Crystal & Symmetry & System & Method & Remark & Result & measured \\
\hline
ordered W$_{0.5}$Mo$_{0.5}$S$_{2}$ & - & freestanding sheet, +6% uniaxial strain in its plane, at right angles to a shortest lattice vector, other dimensions held & Stillinger-Weber (force field) & - & wavenumber of the lowest-lying optical phonon at the Brillouin zone centre (negative if imaginary) 135.3 cm^-1 & - \\
monoclinic ordered Sc$_{0.8}$Al$_{0.2}$N & C2/m & - & DFT (LDA) & - & average volume per atom 10 Å³/atom & - \\
MoFe & R-3m & - & DFT (PBE) & not the ground state & formation energy from the elements 0.3 eV/atom & - \\
tetragonal GaSc$_{4}$YN$_{6}$ & P4mm & - & hybrid DFT (HSE06) & - & theoretical lowest direct band-gap energy E$_{dir}$ 1.002 eV & - \\
orthorhombic ordered Sn$_{0.5}$Ge$_{0.25}$Si$_{0.25}$ & Pmm2 & - & DFT (PBE) & - & average volume per atom 29 Å³/atom & - \\
trigonal PbSnCaCl$_{6}$ & P312 & +1.2% biaxial strain in the (0001) plane & PET-OMat-S (machine-learned potential) & - & average volume per atom 31 Å³/atom & - \\
Hf2TiO6 & Immm & - & DFT (PBEsol) & doubtful & orientationally averaged effective hole mass (harmonic average) 0.663 m0 & - \\
orthorhombic InAgCs$_{2}$Br$_{3}$Cl$_{3}$ & Cmmm & - & hybrid DFT (HSE06) & - & theoretical bandgap 0.2 eV & - \\
rhombohedral BAlAsBi & R3m & - & DFT (PBEsol) & without LO-TO splitting & ω$_{max}$(Γ) 600 cm^-1 & - \\
CdSrNF & R3m & - & DFT (PBEsol) & - & formation energy from the elements -1.3 eV/atom & - \\
tetragonal SnTiSr$_{2}$O$_{6}$ & I4/m & +2% uniaxial strain along [110] & vdW-DF-C09 & - & energy difference ΔE with respect to the unstrained lattice 3.829 meV atom⁻¹; axial stress under uniaxial loading (tensile positive) 4.737 GPa & - \\
CsMgI3 & P63/mmc & - & DFT (PBE) & - & orientationally averaged effective hole mass (harmonic average) 1.086 m0 & - \\
hexagonal BP (boron phosphide) & P$\bar{6}$m2 & +1% biaxial strain in the (0001) plane & LDA (VWN) & - & average electron effective mass 0.33 m0 & unstrained BP (zincblende, F-43m): electron mass = 0.67 m_e (300 K) \\
tetragonal ordered In$_{0.5}$Al$_{0.5}$Bi & P$\bar{4}$m2 & +2.4% biaxial strain in the (001) plane, other dimensions held & hybrid DFT (HSE06) & - & theoretical bandgap 0.0 eV & - \\
hexagonal Y$_{2}$MgTe$_{4}$ & P$\bar{6}$m2 & +2% biaxial strain in the (0001) plane, other dimensions held & DFT (PBE) & - & orientationally averaged effective hole mass (harmonic average) 0.771 m0; energy difference ΔE with respect to the unstrained lattice 6.607 meV atom⁻¹; half-trace of the in-plane stress tensor (compression negative) 1.244 GPa & - \\
Hf3TaC4 & P4/mmm & - & DFT (PBE) & - & near-Fermi-level density of states (DOS, window half-width ≈ 0.2 eV) 0.184 states/eV per atom & - \\